Simulation summary

orthorhombic La3SbSn (Cmmm) by r2SCAN+rVV10 → mean Bader effective charge Q_B of La 1.14 e, mean Bader effective charge Q_B of Sn -1.74 e, mean Bader effective charge Q_B of Sb -1.69 e